Calculated properties

r²SCAN predicts that an In_Ga center in As1 Cu1 Ga2 S2 [I-4m2] (substitution level 1/10) has a median of the energy distribution of optical transitions of 4.611 eV. HSE predicts that monoclinic Ga2S3 [Cc] has a median of the energy distribution of optical transitions of 7.409 eV. HSE gives copper zinc zirconium selenide (Cu₂ZnZrSe₄) [I-42m] a median of the energy distribution of optical transitions of 4.577 eV. r²SCAN predicts that gold copper sulfide (AuCuS₄) [P2/c] has a median of the energy distribution of optical transitions of 1.495 eV. r²SCAN predicts that Zn2Y3InGe2N8 [C2] has a median of the energy distribution of optical transitions of 6.088 eV and a mixing enthalpy with respect to I-42m ZnY₂GeN₄ and I-42m ZnIn₂GeN₄ of -3.23 meV per atom. B3PW91 gives C2 N4 Sn1 [Pn-3m] a median of the energy distribution of optical transitions of 9.171 eV. HSE predicts that potassium aluminum selenide (KAlSe₂) [C2/c] has a median of the energy distribution of optical transitions of 7.485 eV. B3PW91 gives copper aluminum indium sulfide (Cu₂AlInS₄) [C2] a median of the energy distribution of optical transitions of 7.239 eV. HSE gives strontium lead sulfide (Sr₂PbS₃) [C2/c] a median of the energy distribution of optical transitions of 5.471 eV. HSE predicts that P1 Rh1 Se1 [P2₁3] has a median of the energy distribution of optical transitions of 4.421 eV. GGA-PBEsol gives Sn2Pb3STe4 [Imm2] a median of the energy distribution of optical transitions of 1.685 eV. HLE17 predicts that magnesium orthovanadate [R-3m] has a median of the energy distribution of optical transitions of 6.280 eV. mBJ predicts that Ga2 S1 Se1 Te1 [Cc] has a median of the energy distribution of optical transitions of 5.783 eV. HSE06+D3 predicts that Mo3 S4 Se4 W1 [Pm] has a median of the energy distribution of optical transitions of 5.054 eV and a mixing enthalpy with respect to Pnnm WSSe and Pnnm MoSSe of -1.492 meV per atom. B1WC gives CsAsF4 [C2] a median of the energy distribution of optical transitions of 13.66 eV. r²SCAN predicts that an As_Al center in rhombohedral BiAlO₃ (substitution level 1/8) has a median of the energy distribution of optical transitions of 6.866 eV.